First-principles data

Compound & Symmetry & Case & lab value & Theory & Remark & Highest optical phonon frequency at Γ [cm⁻¹] \\
\hline
ZrNiSi & No. 139 & - & - & PBEsol & without LO-TO splitting & 387 \\
LaZrCo2Pb2 & No. 164 & - & - & r2SCAN & without LO-TO splitting & 207 \\
enargite-type Cu3PS4 & - & -1.5% biaxial (010) strain at constant perpendicular cell length & unstrained Cu3PS4 (Pmn21): highest zone-centre phonon = 539 cm⁻¹ (298 K, A' mode, IR and Raman) & r2SCAN & without LO-TO splitting & 516 \\
Zn2SnS2Se & No. 156 & - & - & LDA & without LO-TO splitting & 361 \\
Pb3Zn2HgTe6 & C2/m & on the lattice of Pb3Sn2HgTe6 & - & r2SCAN & without LO-TO splitting & 181 \\
MnAlGe & I4mm & on the lattice of MnAlSi & - & PET-OMat-S (machine-learned potential) & without LO-TO splitting & 428 \\
CaRu2GeAs & No. 107 & +1% biaxial (100) strain at constant perpendicular cell length & - & HSE06 & without LO-TO splitting & 288 \\
Ba2LaRuO6 & No. 148 & ε_biax = +1.5% in the (0001) plane & - & HSE06 & not the ground state; without LO-TO splitting & 742 \\
HfZr4Cu & No. 123 & - & - & PET-MAD-S 1.6 (machine-learned potential) & without LO-TO splitting & 188 \\
RbCuS & No. 139 & initial structure: I-4m2 & - & r²SCAN+D4 & without LO-TO splitting & 418 \\
CaAl2B2O7 & No. 155 & - & - & PBEsol & without LO-TO splitting & 1272 \\
Cd4Zn3S6Se & No. 160 & 4 GPa & - & r2SCAN & without LO-TO splitting & 359 \\
HgZnSeS & No. 9 & uniaxial strain ∥ [010]: +2.4% & - & HSE06 & without LO-TO splitting & 296 \\
KNaTl2Cl4 & No. 10 & - & - & MACE-MPA-0 (machine-learned potential) & without LO-TO splitting & 158 \\
CGe2Si5 & P3m1 & +2.25% shear strain between [11-20] and [1-100] & - & GFN1-xTB (tight binding) & without LO-TO splitting & 507 \\
Cs2TlCl3 & Immm & - & - & HSE06 & without LO-TO splitting & 122 \\
In3Ga3AlAs7 & No. 160 & in the unit cell of In3Ga3AlSb7 & - & r2SCAN & without LO-TO splitting & 289 \\
TaW4Ru & P-3m1 & - & - & PBEsol & without LO-TO splitting & 201 \\
Sc2ZrIn & No. 47 & - & - & PBEsol & without LO-TO splitting & 221 \\
Ca2Rh3As & R-3m & - & - & PBEsol & without LO-TO splitting & 276 \\
YZn2Ge & No. 123 & ε_biax = +1.6% in the (001) plane & - & PET-OMAD-S (machine-learned potential) & without LO-TO splitting & 216 \\
SrCa2O3 & P-3m1 & - & - & r2SCAN & without LO-TO splitting & 503 \\
VPtGa2 & No. 123 & - & - & HSE06 & without LO-TO splitting & 277 \\
anti-CdI2-type Ta2C & - & ε_biax = -0.8% in the (11-20) plane & - & HSE06 & without LO-TO splitting & 696 \\
CoAuIn4 & P4/mmm & - & - & PET-OMat-S (machine-learned potential) & without LO-TO splitting & 182 \\
BaAu2PbTe4 & No. 23 & in the unit cell of BaAu2GeTe4 & - & r2SCAN & without LO-TO splitting & 181 \\
Ti2Rh & No. 139 & uniaxial strain ∥ [001]: -1% & - & r2SCAN & without LO-TO splitting & 354 \\
antiperovskite Sc3InN & No. 221 & uniaxial strain ∥ [110]: -3.6% & - & optB88-vdW & without LO-TO splitting & 512 \\
Nb2Cu3 & No. 71 & - & - & r2SCAN & without LO-TO splitting & 230 \\
BaRh2Sn & No. 166 & uniaxial strain ∥ [0001]: -0.75% & - & PET-OMAD-S (machine-learned potential) & without LO-TO splitting & 217 \\
HfYB4 & No. 47 & - & - & PBEsol & without LO-TO splitting & 805 \\
Rh2ZnIn & No. 123 & - & - & LDA & without LO-TO splitting & 221 \\